crystal	symmetry	case	functional	remark	result
hydroxylated α-Al2O3(0001), with 15.3 bridging OH per nm²	-	reaction O-H* + O-AlMeCl* → (O)2AlCl* + CH4 (later ligand exchange; following O-H* + AlMe2Cl → O-AlMeCl* + CH4; the grafted Al is bonded to one O and two OH of the surface), 1.37 nm² cell	transition-state theory on RPBE//r2SCAN+rVV10	r2SCAN+rVV10 missed its lab check on barriers	log10 of the rate constant of crossing the barrier in s⁻¹ (100 °C) 6.0; log10 of the rate constant of crossing the barrier in s⁻¹ (200 °C) 7.4; log10 of the rate constant of crossing the barrier in s⁻¹ (300 °C) 8.3; log10 of the rate constant of crossing the barrier in s⁻¹ (400 °C) 9.0
unmodified molybdenum (110)	-	ordered monolayer of the carboxylic acid C3H6O2 (R-COOH → RCOO* + ½ H2, R = ethyl), 4.77 molecules per square nanometre, with 1 in the computational cell	rev-vdW-DF2	a carboxylate has bent over, and binds through its carbon too	mean number of bonds to the surface 6 per molecule; mean bond length from the molecule's O to the surface's Mo 2.17 Å; mean bond length from the molecule's C to the surface's Mo 2.46 Å
fcc Ir(100) with a single N adatom per supercell	-	118 Å² surface supercell	PBEsol + spin-orbit coupling + Boltzmann transport	the same calculation in r2SCAN missed its lab check	diffuseness 1 - p of electron scattering (share of drift momentum lost, 0 if specular) 0.472; added resistivity times thickness per surface of a thick film 3.63 μΩ cm nm; diffuse-scattering cross-section per defect 24.0 Å²; rise in resistivity times thickness over the clean surface's, scaled to one defect per nm² 1.84 μΩ cm nm
methylated a-SiO2 (SiOCH model) with 2.8 Si-CH3 and 1.4 OH per nm²	-	reaction nPrCOOH → C4H7O2* + H* (by O-H scission, opening one of the surface's Si-O bonds; nPrCOOH = butanoic acid), supercell area of 1.45 nm²	optB88-vdW//r2SCAN+rVV10	not checked against measurements; one patch of a glass that a learned potential made; the slab may have a lower form	reaction energy (from the separated reactants to the adsorbed products) -0.06 eV
splitting of surface-bound PF into adsorbed fluorine and phosphorus atoms on Rh(111)	-	-	harmonic transition-state theory on rev-vdW-DF2	this method missed its lab check on barriers	log10 of the forward rate constant in s⁻¹ (200 °C) 2.8; log10 of the forward rate constant in s⁻¹ (300 °C) 4.6; log10 of the forward rate constant in s⁻¹ (400 °C) 5.8; log10 of the backward rate constant in s⁻¹ (300 °C, per site at unit coverages) 8.7
bare Si(100), with buckled dimers (p(2×2))	-	Cl atom (in Cl2Ge; bonded to Ge, and to Si of the surface; one of 2 alike) of reacted GeCl4 (split into Cl2Ge (on Si) and 2 × Cl (on Si)), coverage 0.85 per nm²	HSE06 ΔSCF on r2SCAN+rVV10 geometries	not checked against measurements; other products may be lower	core-level Cl 2p3/2 binding-energy shift (relative to Cl bonded to Ge in gaseous GeCl4) -2.04 eV
the aqueous cleavage of the Si-N bond of Si(OSi(OH)3)(OH)2-NHSiH3 (a cluster model of nitride with silica on it) by HF	-	3 further explicit waters, etchant at 1 mol/L, associative path	LC-ωPBE-D3(BJ)/SMD//B3LYP-D4	this method missed its lab check; ωB97M-V's Si-N barriers are far below those from measured etch rates	Gibbs energy barrier at 25 °C (largest rise from the reactants or any minimum reached first) 39.3 kJ/mol; log10 of the Eyring rate per bond in s⁻¹ (25 °C, 1 mol/L of etchant) 5.9
amorphous InGaZnO4 (cooled at 3 K/ps)	-	O atom (neighbours Ga at 1.84 Å (which has 4 O), Ga at 1.85 Å (4 O), In at 2.15 Å (6 O)), defect-free, quenched sample 2, 1 eV broadening, energy scale calibrated to ZnO's measured peak	LAK with a full core hole on r2SCAN geometries	such values missed their lab check; a learned potential made the glass	onset of the O K-edge absorption (where the cross-section reaches 0.25 Mb) 532.42 eV; centroid of the O K-edge absorption (over 528 to 548 eV) 538.86 eV; peak energy of the O K-edge absorption (1st of 4 peaks) 533.7 eV; peak energy of the O K-edge absorption (2nd of 4 peaks) 536.2 eV; peak energy of the O K-edge absorption (3rd of 4 peaks) 539.1 eV; peak energy of the O K-edge absorption (4th of 4 peaks) 547.2 eV
Mn at the (11-21)[1-100] symmetric tilt grain boundary in hcp Ru	-	substituting for Ru, 4.77 solute atoms per nm²	LDA + Landauer transport	the same calculation in r2SCAN missed its lab check on pure metals' clean boundaries; the functionals differ widely on the added resistance; what a magnetic solute adds depends strongly on the functional; may not be converged	specific resistance of one spin channel alone (spin up) 0.849 fΩ m²; specific resistance of one spin channel alone (spin down) 0.990 fΩ m²
C in place of one Ti atom 4.2 Å below the TiN(100) surface	-	C moves off-site on relaxation	r2SCAN+rVV10 on rescaled rev-vdW-DF2 geometries	the same calculation in rev-vdW-DF2 missed its lab check on pure metals; run without spin, though it may be magnetic	substitution energy (C taken from gaseous CH4 minus 2 H2, Ti returned to solid Ti) 8.94 eV
adsorbed BCl3 on a hydroxylated monoclinic HfO2(-111) slab with 2.3 terminal OH, 2.3 bridging OH and 2.3 H2O per square nanometre	-	coverage 0.76 × 10¹⁴ cm⁻², molecular state	rev-vdW-DF2//r2SCAN+rVV10	not checked against measurements; partly dissociated, with a bond stretched by over 18%; a bond of the surface opens	adsorption energy (negative if bound) -1.81 eV
4H-SiC	P63mc	In on Si's site, in its lowest form at each charge	r2SCAN	not checked against measurements	relaxation volume (charge -1, Fermi level at the valence band top) 10.7 Å³; relaxation volume (charge -1, Fermi level at the conduction band bottom) 10.4 Å³; slope of the formation energy with tensile biaxial strain in the (001) plane (charge -1, Fermi level at the valence band top) -245 meV/%; slope of the formation energy with tensile strain under uniaxial stress along [100] (charge -1, Fermi level at the valence band top) -98 meV/%
amorphous In-Ga-Zn oxide (In:Ga:Zn = 1:2:1)	-	Ga atom (with a share of the trapped electrons; neighbours O at 1.88, 1.91, 1.98 and 2.15 Å; nearest metal In at 2.79 Å; 3.64 Å from the defect) at interstitial H (charge -1; as a hydroxyl; nearest metals Zn at 2.5 Å, Zn at 2.5 Å, Zn at 2.5 Å, Ga at 3.2 Å and Ga at 3.2 Å)	LAK ΔSCF on r2SCAN geometries	not checked against measurements; a learned potential made the glass; metals trap two of the electrons, and in HSE06 such forms are almost never as stable as charge +1; includes a lasting rearrangement of the glass; without the cell's charged background, about 0.2 eV higher per unit of positive charge	core-level Ga 2p binding-energy shift (relative to its element's mean in the defect-free film) -0.41 eV
the reaction CH3CHOH* → CH2CHOH* + H* on Ni(111)	-	-	rev-vdW-DF2	this method missed its lab check	activation barrier from the adsorbed reactant 0.48 eV
β-trisilicon tetranitride	P63/m	complex of a Si antisite on the N site and interstitial H, ground-state structure at each charge state q	HSE06	not checked against measurements	change in formation energy at a hydrostatic volume change of -1.5% (charge 0) 366 meV; change in formation energy at a hydrostatic volume change of +1.5% (charge 0) -365 meV; change in formation energy at -2% biaxial strain in the (001) plane (charge 0) 676 meV; change in formation energy at +2% biaxial strain in the (001) plane (charge 0) -684 meV; change in formation energy at -1% strain under uniaxial stress along [100] in the most favourable orientation (charge 0) -36 meV; change in formation energy at +1% strain under uniaxial stress along [100] in the most favourable orientation (charge 0) -210 meV
Ru(CO)4⁺ formation via neutral loss of PH3 from Ru(CO)4(PH3)⁺ in the gas phase	-	-	ωB97M-V//ωB97X-D3(BJ)	not checked against measurements; far from the other functionals	dissociation energy at 0 K 1.44 eV